{"formula": "(100) orthorhombic zirconium disulfide surface", "sg": "Pca2₁", "case": "12.8-Å-thick slab", "xc": "r²SCAN", "calculated smallest direct gap [eV]": 1.621}
{"formula": "(010) orthorhombic In₂Sc₃N₅ surface", "sg": "Immm", "case": "9.1-Å-thick slab", "xc": "GGA-PBEsol", "calculated smallest direct gap [eV]": 0.947}